HSE06 gives a Mg atom occupying a Ga lattice site neighboring a Cd atom occupying a Ga lattice site (Mg_Ga–Cd_Ga) in wurtzite gallium nitride (space group P63mc) (charge -1, spin 1/2, about Cs symmetry, nucleus: Ga with 4 N at 1.93 to 1.96 Å, 5.12 Å from the atom with the most spin, mean of 2 alike) an e²qQ/h for ⁶⁹Ga of 4.64 MHz, an EFG asymmetry parameter η of 0.86, a net spin within the atom's Voronoi cell of 0.002 electrons, a p contribution to the site's PAW-sphere spin magnetisation of 0.001 electrons and an integrated d spin density inside the atomic PAW sphere of 0.002 electrons.
HSE06 gives C on O's site next to Cl on O's site in beta-Ga2O3 (space group C2/m) (charge 0, spin 1/2, on the O site with 3 Ga at a mean 1.91 Å and the O site with 4 Ga at a mean 2.01 Å, about Cs symmetry, nucleus: Ga with 5 O at 1.91 to 2.09 Å and 1 C at 2.19 Å, 2.19 Å from the atom with the most spin) (remark: this charge is never the stable one) an e²qQ/h for ⁶⁹Ga of 10.8 MHz, an EFG asymmetry parameter η of 0.00, a net spin within the atom's Voronoi cell of 0.087 electrons, a net s-electron spin within the atom's projector augmented-wave sphere of 0.021 electrons, a p contribution to the site's PAW-sphere spin magnetisation of 0.041 electrons and an integrated d spin density inside the atomic PAW sphere of 0.025 electrons.